r2SCAN+rVV10 gives the band of the O-H stretch of hydrogen-bonded OH bonded to Si (one mode per cell) at the reacting site before the step O-HfCl3* + glycol → O-HfCl2(OCH2CH2OH)* + HCl (earlier: HfCl4 binds at O-H and loses Cl as HCl) on hydroxylated (101) face of α-cristobalite SiO2 with 4.9 OH nm⁻² present as single silanols (cell covering 1.6 square nanometres) (remark: such values missed their lab check in r2SCAN+rVV10) a band position (harmonic approximation) of 3634 1/cm and a harmonic frequency with H replaced by D of 2647 1/cm. HSE06 predicts that Au on Si's site next to In on Si's site in diamond cubic Si [Fd-3m] (charge -1, spin 1/2, about Cs symmetry, nucleus: Si with 3 Si at 2.32 to 2.36 Å and 1 Au at 2.38 Å, with the most spin, mean of 2 alike) has a spin-up minus spin-down electron count in the atom's Voronoi cell of 0.186 electrons, a l = 0 projected spin population in the atom's PAW sphere of 0.012 electrons, a local p-channel spin population (PAW-sphere projection) of 0.070 electrons and a d-projected spin magnetization within the atom's PAW sphere of 0.001 electrons. LAK on r2SCAN geometries gives an O atom (bonded to 4 Zn; 2.96 Å from the defect) at an O vacancy holding two H (charge 0; as two H on metals; the missing O was bonded to 2 In and 2 Zn; nearest metals Zn at 1.9 Å, In at 2.2 Å, In at 2.5 Å, Zn at 2.7 Å and Zn at 3.6 Å) in amorphous In-Zn-O with In:Zn = 1:5 (remark: such values missed their lab check; a learned potential made the glass; the sign means little, as η is near 1) a NQCC C_Q for ¹⁷O of 1.15 MHz. DD-r2SCAN predicts that oxygen-site fluorine next to hafnium-site lanthanum (FO–LaHf) in baddeleyite-type hafnia (charge-state-specific ground-state geometry) (remark: not checked against measurements) has a relaxation volume for q = +1, E_F at the VBM of 12.6 Å3 and a V_rel (q = +1, E_F = CBM) of 13.8 Å3. r²SCAN gives Si dangling bond back-bonded to two Si and one O near the HfSiO4/Si(001) interface (0.7 Å into the Si from interface 1, the upper (001) face of Si against HfSiO4, total charge 0, reaction: Si-H + HCl → Si-Cl + H2) (remark: one path at one site in one model; the products have a lower arrangement; not checked against measurements) an E_a,rev of 1.50 eV and an energy of reaction (final minus initial state) of -0.80 eV. RPBE on rescaled r2SCAN geometries predicts that a substrate-free layer, 1.04 nm thick, parallel to the (0001) plane of Al3Pt2 [P-3m1] (10 atomic planes, both surfaces ending in Al 0.97 Å above the adjacent Pt plane as cut) (remark: not checked against measurements) has an excess energy with respect to bulk at 0 K of 0.261 eV atom⁻¹ and an effective surface energy γ_eff at 0 K (excess energy per nominal area) of 1.33 J m⁻². RPBE//rev-vdW-DF2 gives the reaction TiCpCl3* + H* → TiCl3* + CpH* on Al-terminated Al3Ti(110) precovered with 17.1 H per nm² (1.4 nm² of surface per periodic cell) (remark: the layer rearranges into a higher form than its reference, and a lower one may exist; the barrier may be too high, as the path starts above the reactants' lowest state; the search may have missed a lower arrangement of the layer; a lower path, on which other bonds change too, may exist; the path may rise further; only an estimate, as no saddle converged) a barrier height from the separately adsorbed reactants of 3.43 eV. r2SCAN+rVV10 with HSE06 band edges gives gallium-site bismuth (BiGa) in ordered Ga0.5Al0.5Sb [P-4m2] (chemically ordered alloy) (remark: spin-orbit coupling matters here, and is left out; a charge may not be stable) a charge-state transition level (+2/+1) referenced to the VBM of 0.09 eV and a charge-state transition level (+2/+1) under the CBM of 1.01 eV.